gas-phase dissociation BMe(NMe2) → B(NMe2) + CH3 / ωB97M-V//ωB97X-D3(BJ) (remark: not checked against measurements) / energy required to break the bond at T = 0 K: 2.82 eV
BrO + Br channel of gas-phase OBr<sub>2</sub> dissociation / B2GP-PLYP-D3(BJ)//ωB97X-D3(BJ) (remark: not checked against measurements) / energy required to break the bond at T = 0 K: 1.31 eV
the gas-phase dissociation MoCp(CO)2 → MoCp(CO) + CO / PBE0-D3(BJ)//ωB97X-D3(BJ) (remark: not checked against measurements; a ground state's spin is unsure) / energy required to break the bond at T = 0 K: 2.21 eV
gas-phase dissociation IrMeCl → IrMe + Cl / B2GP-PLYP-D3(BJ)//ωB97X-D3(BJ) (remark: not checked against measurements; a ground state's spin is unsure) / energy required to break the bond at T = 0 K: 3.29 eV
the gas-phase dissociation CH3CF=CH2 → CH2CFCH2 + H, parent molecule: 2-fluoropropene / r²SCAN-D4//ωB97X-D3(BJ) (remark: not checked against measurements) / energy required to break the bond at T = 0 K: 3.52 eV
the gas-phase dissociation Al(O)H → AlO + H / B2GP-PLYP-D3(BJ)//ωB97X-D3(BJ) (remark: not checked against measurements) / energy required to break the bond at T = 0 K: 3.21 eV
CuF + F channel of gas-phase CuF<sub>2</sub> dissociation / r²SCAN-D4//ωB97X-D3(BJ) (remark: not checked against measurements) / energy required to break the bond at T = 0 K: 4.03 eV
GeI + Cl channel of gas-phase GeClI dissociation / CCSD(T)//ωB97X-D3(BJ) (remark: not checked against measurements) / energy required to break the bond at T = 0 K: 3.88 eV
GaI + I channel of gas-phase GaI<sub>2</sub> dissociation / r²SCAN-D4//ωB97X-D3(BJ) (remark: not checked against measurements) / energy required to break the bond at T = 0 K: 1.28 eV
GeF<sub>3</sub> + I channel of gas-phase GeF<sub>3</sub>I dissociation / r²SCAN-D4//ωB97X-D3(BJ) (remark: not checked against measurements) / energy required to break the bond at T = 0 K: 2.69 eV
gas-phase dissociation RhCp(NMe3) → RhCp + NMe3 / PBE0-D3(BJ)//ωB97X-D3(BJ) (remark: not checked against measurements) / energy required to break the bond at T = 0 K: 1.12 eV
the gas-phase dissociation AsFBr2 → AsBr2 + F / r²SCAN-D4//ωB97X-D3(BJ) (remark: not checked against measurements) / energy required to break the bond at T = 0 K: 4.41 eV
IrHF<sub>2</sub> + H channel of gas-phase IrH<sub>2</sub>F<sub>2</sub> dissociation / r²SCAN-D4//ωB97X-D3(BJ) (remark: not checked against measurements) / energy required to break the bond at T = 0 K: 2.55 eV
reaction BeBr(g) → Be(g) + Br(g) / CCSD(T)//ωB97X-D3(BJ) (remark: not checked against measurements) / energy required to break the bond at T = 0 K: 3.06 eV
SiHFCl + H channel of gas-phase SiH<sub>2</sub>FCl dissociation / CCSD(T)//ωB97X-D3(BJ) (remark: not checked against measurements) / energy required to break the bond at T = 0 K: 4.02 eV
the gas-phase dissociation MeN=CH2 → CH3NCH + H, parent molecule: N-methylmethanimine / ωB97M-V//ωB97X-D3(BJ) (remark: not checked against measurements) / energy required to break the bond at T = 0 K: 4.10 eV